First-principles data

crystal; case; method; remark; result
bare Rh(111); Cl atom (bonded to Si) of intact adsorbed SiMeCl3, coverage 1.01 per nm²; RPBE ΔSCF on r2SCAN+rVV10 geometries; "its lab check passed, but had no case like this; at best metastable, as a reacted form is lower; the hole is probably overscreened in this small cell; a charge-transfer final state, so the main line may lie higher"; core-level Cl 2p3/2 binding energy (from the Fermi level, calibrated to one measured line) 200.48 eV
hydroxylated wurtzite ZnO(0001), with 5.6 bridging OH per nm²; "Cl atom (bonded to Al, and to Zn of the surface; Cl-Al 2.46 Å, Cl-surface Zn 2.63 Å) of intact adsorbed AlCl3, coverage 0.92 per nm²"; r2SCAN ΔSCF on r2SCAN+rVV10 geometries; "its lab check passed, but had no case like this; the slab has an unscreened polarization field; partly dissociated, with a bond stretched by over 18%; the slab's own field lowers the top's lines by roughly 0.2 eV against the substrate's; at best metastable, as a reacted form is lower; a bond of the surface opens"; core-level Cl 2p3/2 binding energy (from the vacuum level of the adsorbate-free surface, calibrated to one measured line) 201.35 eV
Ta2O5 (amorphous, 4.7 surface OH per nm²); "Cl atom (bonded to Mo; accepting an H bond from O; Cl-Mo 2.42 Å) of intact adsorbed MoO2Cl2, coverage = 0.79/nm2"; PBEsol ΔSCF on r2SCAN+rVV10 geometries; "its lab check passed, but had no case like this; one small patch, and a learned potential made the glass; the surface is metastable, as it has a lower form"; core-level Cl 2p3/2 binding energy (from the vacuum level of the adsorbate-free surface, calibrated to one measured line) 202.86 eV
clean Ge(100)-p(2×2) surface with asymmetric dimers; Cl atom (bonded to Si, and to Ge of the surface) of intact adsorbed Si2Cl6, coverage = 0.78/nm2; HSE06 ΔSCF on r2SCAN+rVV10 geometries; "its lab check passed, but had no case like this; at best metastable, as a reacted form is lower"; core-level Cl 2p3/2 binding energy (from the vacuum level of the adsorbate-free surface, calibrated to one measured line) 204.39 eV
(111) face of silicon whose topmost atoms each carry a single chlorine atom; "surface Cl atom (bonded to C of the adsorbate; 0.8 Å above the adsorbate-free surface's top heavy atom) beside reacted CF2 (turned into CClF2 (with Cl from the slab, on Si)), coverage = 0.87/nm2"; HSE06 ΔSCF on r2SCAN+rVV10 geometries; other products may be lower; core-level Cl 2p3/2 binding energy (from the vacuum level of the adsorbate-free surface, calibrated to one measured line) 205.13 eV
clean α-Al2O3(0001) surface; "Cl atom (in Cl3Si; bonded to Si, and to Al of the surface; one of 2 alike) of the adsorbed product of the step SiCl3* → SiCl2* + Cl* (earlier: Si2Cl6 dissociates at its bond to SiCl3; SiCl3 = trichlorosilyl), coverage = 0.73/nm2"; r2SCAN ΔSCF on r2SCAN+rVV10 geometries; "its lab check passed, but had no case like this; the product may have lower forms"; core-level Cl 2p3/2 binding energy (from the vacuum level of the adsorbate-free surface, calibrated to one measured line) 204.37 eV
HfO2 (amorphous, 6.7 surface OH per nm²); "Cl atom (in Cl5W; bonded to W; Cl-W 2.27 Å; one of 3 alike) of reacted WCl6 (split into Cl5W (on Hf and O) and Cl (on Hf)), coverage = 0.84/nm2"; r2SCAN ΔSCF on r2SCAN+rVV10 geometries; "its lab check passed, but had no case like this; one small patch, and a learned potential made the glass; other products may be lower; less sure, as electrons probably drifted into a level that the hole pulls down"; core-level Cl 2p3/2 binding energy (from the vacuum level of the adsorbate-free surface, calibrated to one measured line) 204.21 eV
W(110) with half a monolayer of O adsorbed at three-fold hollows in a (2×1) pattern; "Cl atom (in Cl3Hf; bonded to Hf, and to W of the surface) of the adsorbed product of the step HfCl4 → HfCl3* + Cl*, coverage = 0.88/nm2"; r2SCAN ΔSCF on r2SCAN+rVV10 geometries; "its lab check passed, but had no case like this; the product may have lower forms"; core-level Cl 2p3/2 binding energy (from the Fermi level, calibrated to one measured line) 199.26 eV
bare NiSi(010), in the setting Pnma, whose b is the shortest axis; "Cl atom (bonded to W, and to Ni of the surface; one of 2 alike) of intact adsorbed WCl5, coverage 0.89 per nm²"; RPBE ΔSCF on r2SCAN+rVV10 geometries; "its lab check passed, but had no case like this; the thin slab distorts; the surface is metastable, as it has a lower form; at best metastable, as a reacted form is lower"; core-level Cl 2p3/2 binding energy (from the Fermi level, calibrated to one measured line) 198.27 eV
clean (001)-oriented C54 TiSi2 surface; "Cl atom (bonded to Ti of the surface; one of 3 alike) of reacted GaCl3 (split into Ga (on Si) and 3 × Cl (on Ti)), coverage = 0.64/nm2"; RPBE ΔSCF on r2SCAN+rVV10 geometries; "its lab check passed, but had no case like this; the thin slab distorts; the surface is metastable, as it has a lower form; other products may be lower"; core-level Cl 2p3/2 binding energy (from the Fermi level, calibrated to one measured line) 198.34 eV
bare Pt(111); Cl atom (bonded to 3 Pt of the surface) of the adsorbed product of the step WCl5 → WCl4* + Cl*, coverage 0.94 per nm²; RPBE ΔSCF on r2SCAN+rVV10 geometries; "its lab check passed, but had no case like this; the program warned about the relaxation's electronic state; the product may have lower forms"; core-level Cl 2p3/2 binding energy (from the Fermi level, calibrated to one measured line) 198.50 eV
low-cristobalite SiO2 (101) facet terminated by single silanols at 4.9/nm²; "Cl atom (bonded to Ga; accepting 2 H bonds from O) of intact adsorbed GaMe2Cl, coverage = 0.61/nm2"; r2SCAN ΔSCF on r2SCAN+rVV10 geometries; its lab check passed, but had no case like this; core-level Cl 2p3/2 binding energy (from the vacuum level of the adsorbate-free surface, calibrated to one measured line) 204.29 eV